{"formula": "t-Hf0.5Zr0.5O2 (112) slab in vacuum (P42/nmc, 8 cation layers)", "case": "indexed on a 3.6 × 3.6 × 5.2 Å cell, Hf and Zr in alternate planes, at +3% biaxial strain, bare", "xc": "r²SCAN+rVV10", "remark": "not checked against measurements", "bulk stress σxx at the same strain (x along the 5.21 Å in-plane cell edge, tension positive) [GPa]": 11.76, "in-plane stress perpendicular to the 5.21 Å cell edge in the bulk crystal at the same strain (tensile positive) [GPa]": 1.30, "in-plane shear stress along the 5.21 Å cell axis (absolute value, bulk reference at the same strain) [GPa]": 0.05}